We ran DFT (r2SCAN) on Al diffusion along the Ir(111)/Si-terminated 3C-SiC(111) coincidence interface (matched at 4:3 surface cells, rotated by 30°, SiC strained by 1.9% and 1.9%) (remark: this method missed its lab check; an idealized interface) and found that its energy of substitutional Al relative to the lowest-energy Al configuration there is 0.00 eV and its energy of the Al–vacancy complex on Ir sites above the most stable Al configuration there is 1.21 eV.
When Al atom migration along the coincidence-matched Rh(111)/TiN(111) heterointerface with N-terminated TiN (matched at 16:13 surface cells, rotated by 13.9°, TiN strained by -0.4% and -0.4%) is calculated with DFT (r2SCAN) (remark: this method missed its lab check; an idealized interface), the energy of substitutional Al relative to the lowest-energy Al configuration there is 0.00 eV and the energy of the Al–vacancy complex on Rh sites above the most stable Al configuration there is 0.42 eV.